K₃Y(BO₃)₂ (space group Pnnm, no. 58), at 300 K by DFT (r2SCAN) -> κ_L along a 0.97 W/(m K), lattice part of the thermal conductivity along c 1.3 W/(m K)
AgNiSbS₃ (space group P2₁2₁2₁, no. 19), manganese replacing nickel (Mn_Ni) by r2SCAN with HSE06 band edges (remark: further charges may be stable) -> donor level (+/0) above E_v 1.57 eV, donor level (+/0) below E_c 0.15 eV
MgCdTe₂ (space group Cm, no. 8), cadmium interstitial (Cdᵢ), in the growth that favours it most by r2SCAN+rVV10 with HSE06 band edges (remark: further charges may be stable) -> defect formation energy E^f for a mid-gap Fermi level 1.21 eV
ScMn₂Al₁₀ (space group Cmcm, no. 63) by DFT (r2SCAN) -> ⟨q_Bader⟩(Al) 0.42 e
CrRu6Ga5 (space group Cmmm) by DFT (r2SCAN) -> magnetic ordering (Curie) temperature 95 K, molecular-field ordering temperature 116 K, Curie-Weiss temperature θ_CW 116 K, spin wave (SW) bandwidth W_SW 40 meV
Zr₂WO₄(PO₄)₂ (space group Pbcn, no. 60), zirconium interstitial (Zrᵢ), in the growth that favours it most by r2SCAN with HSE06 band edges (remark: further charges may be stable) -> defect formation energy ΔH_D,q (q = +2, E_F = E_V) -0.85 eV
SrGeS2 (space group Pm) by DFT (r2SCAN) -> F_vib(200 K) 8 meV per atom
Cs2Hg2NpSe5 (space group P2/c) by r2SCAN+rVV10 -> magnitude of e²qQ/h at the Hg site 358 MHz, maximum mercury nuclear quadrupole resonance (NQR) frequency 183 MHz
Mg₂V₂O₇ (001) (P1̄) grown on Y₃Al₅O₁₂ (110) (Ia3̄d) by r2SCAN+rVV10 -> work of interfacial separation 1.52 J m-2, interface dipole (ID) -0.45 eV
WO₂ (space group I4₁md, no. 109) by DFT (r2SCAN) -> W–O nearest-neighbor distance 1.93 Å
KYHg₂F₈ (space group Pmmm, no. 47) by DFT (r2SCAN) -> principal component of the electric field gradient at the mercury site 4.47 ×10²¹ V/m², Hg-site field-gradient asymmetry parameter 0.89, magnitude of e²qQ/h at the Hg site 41.8 MHz, maximum mercury nuclear quadrupole resonance (NQR) frequency 23.5 MHz
La₄Ag₂C (space group C2/m, no. 12) by DFT (r2SCAN) -> ΔE_f -0.24 eV per atom
Ge3Si13 (space group P1) by r2SCAN with spin–orbit coupling (remark: The undoped crystal's own electrons and holes change the coefficient by 10 μV/K or more up to 10¹⁹ per cm³ at 900 K, and the second set's often at heavier doping and lower temperature too. Those values hang on the gap, and on giving electrons and holes the same relaxation time. r2SCAN usually makes a gap too narrow. HSE06 gives these bands a gap of 1.06 eV) -> undoped Seebeck coefficient along the best-conducting direction at 600 K -20 uV/K, undoped Seebeck coefficient along the best-conducting direction at 900 K 4 uV/K, S (undoped, second-best conducting axis, 900 K) -6 uV/K, zero-doping Seebeck coefficient at 900 K in the third most conductive principal direction -11 uV/K
NbAs (001) (I4₁md) grown on Ir (100) (Fm3̄m) by r2SCAN+rVV10 (remark: the work of separation and contact potential missed their lab checks) -> work of interfacial separation 3.90 J m-2, ΔΦ (film relative to the substrate) -1.30 eV
TaSe₂/1L BiOI by r2SCAN+rVV10 with HSE06 band edges (remark: this method failed a lab check: a barrier's change between two contacts, against spectra) -> barrier height Φ_Bn 0.638 eV
TiOS (space group P2₁/m, no. 11) by r2SCAN+rVV10 shifted to the HSE06 gap -> lowest photon energy with direct absorption coefficient α_dir ≥ 10 μm⁻¹ 2.75 eV
Zn₃BeSe₄ (space group P4̄3m, no. 215), zinc interstitial (Znᵢ) by r2SCAN with HSE06 band edges -> zero-phonon line for hole capture in charge state 0 1.91 eV, Franck–Condon shift for hole capture at charge 0 0.52 eV, mean energy of the phonons coupled to hole capture by a centre of charge 0 29 meV, peak emission energy E_em for hole capture at charge 0 (if radiative) 1.39 eV
V3Zn3Al (space group P63/m) by DFT (r2SCAN) (remark: The state that began with all its spins parallel has moments of quite other sizes, and lies 35 meV per spin above this order in r2SCAN, which is far less than in the model. So its spins don't follow the model, and none of these values can be relied on) -> Curie-Weiss temperature θ_CW -599 K
MgGeP₂ (101) (I4̄2d)/CuGaSe₂ (101) (I4̄2d) interface, fit 2 by r2SCAN+rVV10 with HSE06 band edges (remark: this method missed its lab check) -> valence band lineup (film measured from the substrate) -0.28 eV
Y₂Fe₃Co (space group R3̄m, no. 166) by r2SCAN with spin–orbit coupling -> magnetocrystalline anisotropy energy per unit volume 0.42 MJ/m³, magnetocrystalline energy 0.065 meV per magnetic atom, μ₀H_K 1.3 T, hardness parameter κ 0.90, BH_max limit 132 kJ/m³
CaIrGeSi₂ (space group I4mm, no. 107), 193Ir Mössbauer resonance by DFT (r2SCAN) -> quadrupole splitting (QS) at the Ir site -0.76 mm/s, principal component of the electric field gradient at the iridium site -4.91 ×10²¹ V/m², Ir-site field-gradient asymmetry parameter 0.00
CuCoPtS4 (space group Imma) by HSE06 with spin–orbit coupling -> intrinsic σ/τ along the a axis at 600 K 0.00013 ×10¹⁸ per Ω m s, intrinsic σ/τ along the a axis at 900 K 0.011 ×10¹⁸ per Ω m s, undoped electrical conductivity over relaxation time along the b axis at 600 K 0.00012 ×10¹⁸ per Ω m s, undoped electrical conductivity over relaxation time along the b axis at 900 K 0.011 ×10¹⁸ per Ω m s, intrinsic σ/τ along c at 600 K 0.00011 ×10¹⁸ per Ω m s, intrinsic σ/τ along c at 900 K 0.010 ×10¹⁸ per Ω m s
Mn₂TaGe (space group I4/mmm, no. 139) by r2SCAN with spin–orbit coupling -> Mn orbital magnetic moment (spin quantization axis along c) 0.004 μ_B, manganese orbital moment m_orb for S ∥ a 0.020 μ_B
amorphous Ge₃₃.₃₃O₆₆.₆₇ (at.%), carbon replacing oxygen (C_O) by hybrid DFT (HSE06) (remark: this method missed its lab check; a learned potential made the glass) -> 1σ site-to-site variation in the vertical trap level above E_V, charge state change +1 to +2 0.43 eV, 1σ site-to-site variation in the vertical trap level above E_V, charge state change -1 to 0 0.92 eV, 1σ site-to-site variation in the vertical trap level above E_V, charge state change -2 to -1 0.40 eV